Calculated properties

PBEsol predicts that the band of the bend of OH bonded to Si (mixed with the Si-O stretch of OH bonded to Si; motion of the slab's own bonds; one mode per cell) at the reacting site after the step O-H* + SiH2I2 → O-SiH2I* + HI on a-SiO$_2$ surface at a coverage of 4.1 OH/nm² (1.5 nm² surface cell) (remark: not checked against measurements; one small patch, and a learned potential made the glass; the product may have lower forms) has an infrared intensity (per cell, field normal to the surface) of 0.5 km/mol.